Computed values

Formula; System; Functional; Remark; Formation energy sensitivity to equibiaxial tensile strain in the (110) plane, ∂E_form/∂ε [meV/%]; Formation energy change per unit tensile strain under [100] uniaxial stress [meV/%]
body-centered cubic Nb; point defect Au_Nb; GGA-PBEsol; "this method makes the host too soft in shear; this method missed its lab check"; 10; 6